First-principles data

* Ir(C2H4)2Cp adsorbed on Ir(211) precovered with 7.7 O per nm², A = 1.82 nm²: rev-vdW-DF2 nearest-neighbour C_ads–Ir_surf distance 2.22 Å, r_max(Ir–C), adsorbate-internal bonds 2.25 Å, longest C–C bond in the adsorbed species 1.49 Å